| crystal | symmetry | system | theory | remark | result |
|---|---|---|---|---|---|
| scandium copper indium oxide ScCu<sub>2</sub>InO<sub>4</sub> | P-3m1 | - | DFT-PBEsol | - | calculated band gap 0.5 eV |
| barium titanium tin oxide Ba<sub>2</sub>TiSnO<sub>6</sub> | P4/mmm | -3% (110) biaxial strain | rigid-ion Morse (force field) | - | volume 13 Å3/atom |
| Hf5ZrN6 | P-6m2 | - | AM05 | - | DOS near E<sub>F</sub> (about ±0.4 eV) 0.241 states/eV per atom |
| ordered Ge<sub>0.5</sub>Si<sub>0.5</sub>N | P3m1 | - | PBE+D3(BJ) | - | ΔH<sub>f</sub> -0.5 eV atom⁻¹ |
| hafnium tin oxide HfSnO<sub>4</sub> | P-4m2 | - | GW (G0W0@PBEsol) | - | calculated direct gap E<sub>g</sub>,dir 3.387 eV |
| zirconium mononitride (ZrN) | P6<sub>3</sub>/mmc | - | DFT-PBE | doubtful | average v<sub>F</sub> 5.677 10⁵ m/s |
| cobalt nickel boride Co<sub>3</sub>Ni<sub>5</sub>B<sub>4</sub> | Amm2 | -3% biaxial (001) strain at constant perpendicular cell length | DFT-PBE | - | magnetization M 0.1 μB/atom |
| titanium tin fluoride TiSnF<sub>8</sub> | - | 2D sheet, +1% in-plane biaxial strain | DFT-PBE | - | EA 6.7 eV |
| hafnium zirconium titanium silicide HfZrTi<sub>2</sub>Si<sub>8</sub> | Amm2 | -1% (001) biaxial strain | PET-OMat-S (machine-learned potential) | - | volume 15 Å3/atom |
| cobalt gallium germanide Co<sub>4</sub>GaGe<sub>3</sub> | R3 | -2% (11-20) biaxial strain | DFT-PBEsol | - | lattice parameter c 7.850 Å; mass density 9.243 g/cm^3; nearest-neighbor distance averaged over all atoms 2.346 Å; shortest Ga–X distance (X in the first shell) 2.371 Å; longest Ga bond length in the first coordination shell 2.857 Å; strain perpendicular to the (11-20) plane 1.849 % |
| potassium chromite (KCrO<sub>2</sub>) | C2/m | +2% (100) biaxial strain | DFT-PBEsol | - | lattice parameter a 5.151 Å; cell length b 3.111 Å; lattice parameter c 6.276 Å; mass density 4.275 g/cm^3; nearest-neighbor distance averaged over all atoms 2.171 Å; shortest O–X distance (X in the first shell) 2.020 Å |
| Sc3TiN4 | Pm-3m | on the lattice of YSc3N4 | SevenNet-0 (machine-learned potential) | - | bulk modulus 135 GPa |
| cobalt monoaluminide (CoAl) | R-3m | - | DFT (LDA) | doubtful | structural energy difference relative to the Cm form 152.6 meV atom⁻¹ |
| ordered Hf<sub>0.25</sub>Ti<sub>0.75</sub>O<sub>2</sub> | Cm | shear strain of +6.75% between the [100] and [010] directions | SCAN | - | calculated band gap 3.4 eV |
| strontium tantalum tin oxide Sr<sub>2</sub>TaSnO<sub>6</sub> | P4/mmm | - | MACE-MPA-0 (machine-learned potential) | - | wavenumber of the lowest-lying optical phonon at the Brillouin zone centre (negative if imaginary) -149.3 1/cm |
| Al<sub>2</sub>As<sub>5</sub>In<sub>4</sub>Sb | P1 | - | DFT-r2SCAN | - | longest Sb bond length in the first coordination shell 2.753 Å |
| potassium manganese oxide K<sub>2</sub>Mn<sub>8</sub>O<sub>17</sub> | C2/m | - | PBE+U | - | volume 13 Å3/atom |
| CdPbSSe | R3m | external pressure of 2 GPa | DFT-PBEsol | - | lattice parameter a 4.040 Å; lattice parameter c 19.72 Å; mass density 7.697 g/cm^3; nearest-neighbor distance averaged over all atoms 2.789 Å; shortest Se–X distance (X in the first shell) 2.809 Å; longest Se bond length in the first coordination shell 2.983 Å |
| ordered PtGe<sub>0.25</sub>Si<sub>0.75</sub> | Pm | -1.2% (100) biaxial strain | DFT (LDA) | - | calculated band gap 0.0 eV |
| Al2B3N4Sb | Cm | - | DFT (LDA) | - | calculated band gap 0.0 eV |
| C<sub>2</sub>Mo<sub>3</sub>N<sub>2</sub>Nb | P3m1 | +1.2% (0001) biaxial strain | PET-MAD-S 1.6 (machine-learned potential) | - | strain energy per atom 4.736 meV atom⁻¹; half-trace of the in-plane stress tensor (compression negative) 5.930 GPa |
| Cu-In-Sn compound Cu<sub>2</sub>In<sub>3</sub>Sn | Amm2 | external pressure of 1.5 GPa | DFT-r2SCAN | - | change in cell volume -2.430 % |
| beta-trisilicon tetranitride | - | -1.6% (0001) biaxial strain | RPBE | doubtful: it includes the strain energy of another functional's geometry | strain energy per atom 20.08 meV atom⁻¹ |
| ordered W<sub>0.5</sub>Mo<sub>0.5</sub>Se<sub>2</sub> | - | 2D sheet | DFT-PBE | - | ionization potential (IP) 5.2 eV |